When C16H12ClFN2 (space group P-1) is calculated with r2SCAN+rVV10, the mean Bader charge (C) is 0.15 e, the mean Bader charge (H) is 0.10 e, the mean Bader charge (N) is -1.31 e, the mean Bader charge (Cl) is -0.23 e and the mean Bader charge (F) is -0.70 e.
We ran r2SCAN+rVV10 on Tb16B4Br23 (space group C2/m) and found that its mean Bader charge (Tb) is 1.64 e, its mean Bader charge (B) is -2.33 e and its mean Bader charge (Br) is -0.74 e.
We ran r2SCAN+U on alpha-CuNaPO4 and found that its mean Bader charge (Na) is 0.90 e, its mean Bader charge (Cu) is 1.29 e, its mean Bader charge (P) is 3.86 e and its mean Bader charge (O) is -1.51 e.
We ran r²SCAN on Sn6RhCa2 (space group Amm2) and found that its mean Bader charge (Ca) is 1.40 e, its mean Bader charge (Rh) is -1.12 e and its mean Bader charge (Sn) is -0.28 e.
When Na2Cr2SbS6 (space group C2/m) is calculated with r²SCAN, the mean Bader charge (Na) is 0.87 e, the mean Bader charge (Cr) is 1.42 e, the mean Bader charge (Sb) is 1.50 e and the mean Bader charge (S) is -1.01 e.
When Dy2SrO4 (space group Pnma) is calculated with r²SCAN, the mean Bader charge (Sr) is 1.57 e, the mean Bader charge (Dy) is 2.13 e and the mean Bader charge (O) is -1.46 e.
We ran r²SCAN on La3AuSn3 (space group C2/m) and found that its mean Bader charge (La) is 1.37 e, its mean Bader charge (Au) is -1.21 e and its mean Bader charge (Sn) is -0.97 e.
We ran r²SCAN on Hf4Bi2SbP (space group P-3m1) and found that its mean Bader charge (Hf) is 1.52 e, its mean Bader charge (Bi) is -1.23 e, its mean Bader charge (Sb) is -1.60 e and its mean Bader charge (P) is -2.01 e.